DFT results

MAX-phase Ti₂CGe, under 3 GPa
functional: PBEsol
D(E) averaged from about 0.2 eV below to about 0.2 eV above EF: 0.385 states/eV per atom

fluorite-type lutetium dihydride (Fm3̄m)
functional: PBEsol
D(E) averaged from about 0.2 eV below to about 0.2 eV above EF: 0.192 states/eV per atom
average vF: 7.196 10⁵ m/s
Voigt–Reuss–Hill shear modulus: 59.71 GPa
Young's modulus E in the Hill approximation: 149.0 GPa
c11: 149.9 GPa
c12: 72.82 GPa

AlAgNi (I4mm), with the lattice vectors of NiCuAl
functional: PBE
D(E) averaged from about 0.2 eV below to about 0.2 eV above EF: 0.371 states/eV per atom
average vF: 7.884 10⁵ m/s

AlRu₃ (Immm)
functional: LAK
D(E) averaged from about 0.2 eV below to about 0.2 eV above EF: 0.889 states/eV per atom
average vF: 3.270 10⁵ m/s